Calculated properties

Calculations on a lone Pd adatom on H/Si(111) with every first-layer Si atom bearing one H with transition-state theory on rev-vdW-DF2 with r²SCAN+rVV10's prefactor (remark: the same calculation in r2SCAN+rVV10 missed its lab check on barriers; the adatom is metastable, as it's lower once it enters or rearranges the surface; it lies within the top layers, so is no ordinary adatom; the saddle lies beneath the surface) yield a rate per path of hopping in the easiest direction (25 °C) of 9.6e+09 s⁻¹, a rate per path of hopping in the easiest direction (100 °C) of 2.9e+10 s⁻¹ and a rate per path of hopping in the easiest direction (250 °C) of 1e+11 s⁻¹.